DFT results

Q: What does r2SCAN+rVV10 give for monoclinic C14H8Mn2N2O10 in P21/c, #14?
A: The H–O nearest-neighbor distance is 0.98 Å, the H–C nearest-neighbor distance is 1.08 Å, the C–O nearest-neighbor distance is 1.25 Å, the N–C nearest-neighbor distance is 1.33 Å, the shortest C–C distance is 1.38 Å and the Mn–O nearest-neighbor distance is 2.10 Å.

Task: estimate the DFT-r2SCAN result for orthorhombic MoPt in Amm2, #38.
Answer: mean ε2 over 800–2500 nm (interband only, no Drude term) 61

Q: What does r2SCAN+U+rVV10 give for K3AgMnCl6 in R-3c?
A: The E_form is -1.80 eV/atom.

Task: estimate the DFT-r2SCAN result for AuCu3-type NpPd3.
Answer: crystallographic density D_x 13.2 g cm⁻³

Task: estimate the DFT-r2SCAN result for Na2HfSe3 in C2/m.
Answer: volume per atom 23.7 Å^3/atom

Q: What does DFT-r2SCAN give for cubic ZrIr2Zn in Fm-3m, #225?
A: The Ir–Zn nearest-neighbor distance is 2.73 Å and the Zr–Ir nearest-neighbor distance is 2.73 Å.

Task: estimate the r2SCAN+rVV10 shifted to the HSE06 gap result for triclinic C5H11Cl3GaN in P-1, #2.
Answer: n(0) 1.62, optical permittivity ε_opt 2.62, index of refraction n for 589 nm light 1.63, long-wavelength Δn 0.045, birefringence at 589 nm 0.048 and Abbe number V_d 56

Task: estimate the DFT-r2SCAN result for orthorhombic LaPdAu2 in Cmcm, #63.
Answer: elastic constant C44 31.5 GPa, elastic constant C55 37.2 GPa and elastic constant C66 17.8 GPa

Q: What does DFT-r2SCAN give for monoclinic Rh8Pt2Al in C2/m, #12?
A: The interband part of Im ε(ω) at a photon energy of 0.5 eV is 276, the interband part of Im ε(ω) at a photon energy of 0.75 eV is 158, the interband part of Im ε(ω) at a photon energy of 1 eV is 96, the interband part of Im ε(ω) at a photon energy of 1.25 eV is 67, the interband part of Im ε(ω) at a photon energy of 1.5 eV is 49 and the interband part of Im ε(ω) at a photon energy of 2 eV is 28.

Q: What does DFT-HSE06 give for tetragonal Na2Li(NH2)3 in P42/m, #84?
A: The calculated band-gap energy is 3.99 eV.

Task: estimate the r2SCAN+rVV10 result for simple cubic Bi.
Answer: interband part of Im ε(ω) at a photon energy of 3 eV 0.06 and interband part of Im ε(ω) at a photon energy of 5 eV 0.04

Q: What does DFT-r2SCAN give for trigonal Ba3ZnRuIrO9 in P-3m1, #164?
A: The iridium 5d occupation number per atom is 6.4, the occupied Ir 5d band center relative to the valence band maximum is -4.66 eV, the oxygen 2p occupation number per atom is 5.0 and the occupied O 2p band center relative to the valence band maximum is -3.73 eV.

Task: estimate the DFT-r2SCAN result for tetragonal LaMgCo2Ge2 in P4mm, #99.
Answer: interband part of Im ε(ω) at a photon energy of 0.5 eV 30, interband part of Im ε(ω) at a photon energy of 0.75 eV 32, interband part of Im ε(ω) at a photon energy of 1 eV 21, interband part of Im ε(ω) at a photon energy of 1.25 eV 16, interband part of Im ε(ω) at a photon energy of 1.5 eV 14 and interband part of Im ε(ω) at a photon energy of 2 eV 16

Task: estimate the r2SCAN+rVV10 result for Ba3GaS4Br in Pnma.
Answer: electron density-of-states effective mass 0.62 mₑ, effective density of states in the conduction band at 300 K 1.2e+19 per cm³, CB1–CB2 separation 0.14 eV, hole effective mass m_p* 1.8 mₑ, m_dh* 1.9 mₑ and effective DOS N_v (T = 300 K) 6.8e+19 per cm³

Q: What does r2SCAN+U+rVV10 give for orthorhombic Tl2VBrCl5 in Imm2, #44?
A: The volume per atom is 25.8 Å^3/atom.

Q: What does DFT-r2SCAN give for tetragonal YTi2Rh3 in P4/mmm, #123?
A: The E_form is -0.82 eV/atom.

Q: What does DFT-r2SCAN give for YCo3Ni2 in P6/mmm?
A: The EFG tensor eigenvalue V_zz for Y is 8.01 ×10²¹ V/m², the EFG asymmetry parameter η at the Y site is 0.00, the EFG tensor eigenvalue V_zz for Co is -6.40 ×10²¹ V/m², the EFG asymmetry parameter η at the Co site is 0.66, the magnitude of C_Q(Co) is 65.0 MHz and the frequency of the uppermost Co NQR line is 13.3 MHz.

Q: What does DFT-r2SCAN give for trigonal Mg7Pd2Ag in P3m1, #156?
A: The Drude plasma energy ħΩ_p is 6.15 eV, the root-mean-square Fermi velocity is 8.79 ×10⁵ m/s, the product of electrical resistivity ρ and carrier mean free path λ is 12.1 ×10⁻¹⁶ Ω m², the lowest plasma frequency ω_p is 5.54 eV, the ω_p,max is 6.43 eV and the electrical resistivity times electron mean free path (ρ·λ) for transport along the best axis is 11.3 ×10⁻¹⁶ Ω m².

Task: estimate the DFT-r2SCAN result for NaBa2ReN4 in P21/m.
Answer: effective electron mass at 13° to the c direction 0.59 mₑ, electron effective mass along the b axis 0.75 mₑ and effective mass of conduction electrons along a direction inclined 13° to the reciprocal lattice vector a* 2.1 mₑ

Task: estimate the DFT-r2SCAN result for TiV2Al in F-43m.
Answer: R at λ = 450 nm 49 %, R at λ = 550 nm 48 %, R at λ = 633 nm 52 % and R at λ = 650 nm 54 %

Task: estimate the DFT-r2SCAN result for tetragonal W2Ir9Pd in P4/mmm, #123.
Answer: volume per atom 14.5 Å^3/atom

Task: estimate the r2SCAN+U result for CrV3(PO4)6 in R3.
Answer: E_form -2.37 eV/atom

Q: What does DFT-r2SCAN give for YRh3Sn2 in P6mm?
A: The interband part of Im ε(ω) at a photon energy of 3 eV is 11 and the interband part of Im ε(ω) at a photon energy of 5 eV is 8.6.

Q: What does DFT-r2SCAN give for rhombohedral Ti8C5O3 in R-3m, #166?
A: The elastic constant C11 is 479 GPa, the elastic constant C12 is 138 GPa, the elastic constant C13 is 136 GPa, the elastic constant C33 is 467 GPa, the elastic constant C44 is 175 GPa and the elastic constant C14 is -5.0 GPa.